Simulation summary

formula  symmetry  functional  average Bader volume per Y atom [Å^3]  average Bader volume per Mn atom [Å^3]  average Bader volume per Ir atom [Å^3]  average Bader volume per Ge atom [Å^3]
yttrium manganese iridium germanide (YMnIrGe2)  #119  DFT (r2SCAN)  15.4  12.1  22.8  18.6